Computed values

r2SCAN+U gives TlCoSbF6 (P3) a total magnetic moment per atom of 0.3 μ_B/atom.